DFT results

Formula; System; Functional; Remark; +1/0 CTL referenced to the 4H-SiC VBM [eV]
O_i near SiO2/4H-SiC on the polar (0001) and (0001̄) faces (model 3); 0.7 Å into the amorphous SiO2 from interface 1, the Si face, (0001), of 4H-SiC against SiO2, bonded to 1 C + 1 Si at charge +2, bonded to 2 Si at charge -2; TASK; "one site in one model; one charge is only metastable; the same calculation in HSE06 missed its lab check"; -0.13